Simulation summary

* tetragonal Y₈Rh₃Pd₂₁ (space group P4/mmm): r2SCAN meta-GGA largest atomic moment 0.62 μB, magnetisation 0.00 T, size of the spin polarisation at Fermi level 0.00 %, lead of parallel spins over the best other order -12 meV per magnetic atom
* Li2CoO2 (space group P-3m1): r2SCAN+U+rVV10 largest atomic moment 2.63 μB, magnetisation 0.00 T, lead of parallel spins over the best other order -0.7 meV per magnetic atom
* tetragonal Ta₃Ru₂P₂ (space group P4/mmm): r2SCAN meta-GGA (remark: the magnetic order is undecided) largest atomic moment 0.16 μB, magnetisation 0.04 T, size of the spin polarisation at Fermi level 14 %, lead of parallel spins over the best other order 2 meV per magnetic atom
* triclinic Mn₈Sb₁₆O₃₃ (space group P1): r2SCAN+U largest atomic moment 4.18 μB, magnetisation 0.00 T
* YZr2V3N3 (space group Pmm2): r2SCAN meta-GGA largest atomic moment 0.97 μB, magnetisation 0.00 T, size of the spin polarisation at Fermi level 6 %
* orthorhombic SrSc₄InON₂ (space group Cmcm): r2SCAN meta-GGA (remark: the magnetic order is undecided) largest atomic moment 0.09 μB, magnetisation 0.05 T, size of the spin polarisation at Fermi level 23 %
* Cs2Li2CoO4 (space group P-1): r2SCAN+U largest atomic moment 2.95 μB, magnetisation 0.00 T, lead of parallel spins over the best other order -6 meV per magnetic atom
* KTi8Al2Bi2N3 (space group P4/mmm): r2SCAN meta-GGA (remark: the magnetic order is undecided) largest atomic moment 0.17 μB, magnetisation 0.06 T, size of the spin polarisation at Fermi level 37 %, lead of parallel spins over the best other order 0.0 meV per magnetic atom
* tetragonal MnIrPd (space group P4/nmm): r2SCAN meta-GGA largest atomic moment 3.85 μB, magnetisation 0.00 T, size of the spin polarisation at Fermi level 0.00 %, lead of parallel spins over the best other order -178 meV per magnetic atom
* MnCu7 (space group Fm-3m): r2SCAN meta-GGA largest atomic moment 3.89 μB, magnetisation 0.00 T, size of the spin polarisation at Fermi level 0.00 %, lead of parallel spins over the best other order -39 meV per magnetic atom
* cubic Co₂GaAl (space group Fm-3m): r2SCAN+rVV10 largest atomic moment 0.67 μB, magnetisation 0.00 T, size of the spin polarisation at Fermi level 0.00 %, lead of parallel spins over the best other order -30 meV per magnetic atom
* tetragonal Li₃₁MnO₈SeCl₁₅ (space group P4mm): PBE0 (remark: the magnetic order is undecided) largest atomic moment 4.02 μB, magnetisation 0.08 T
* orthorhombic Cr₃Si₂O₈ (space group Cmce): HSE06 hybrid DFT largest atomic moment 3.10 μB, magnetisation 0.00 T, lead of parallel spins over the best other order -112 meV per magnetic atom
* SrMnO3 (space group Pm-3m): r2SCAN meta-GGA largest atomic moment 2.39 μB, magnetisation 0.00 T, lead of parallel spins over the best other order -107 meV per magnetic atom [experiment: ordered moment 2.6 μB (cubic perovskite, for Mn)]
* monoclinic TiPdAg₂ (space group P2/m): r2SCAN meta-GGA (remark: the magnetic order is undecided) largest atomic moment 0.75 μB, magnetisation 0.00 T, size of the spin polarisation at Fermi level 0.00 %, lead of parallel spins over the best other order -1.4 meV per magnetic atom
* monoclinic Bi₃₁MoAs₁₆S₃₂ (space group Pm): r2SCAN+rVV10 largest atomic moment 1.96 μB, magnetisation 0.00 T, lead of parallel spins over the best other order -2 meV per magnetic atom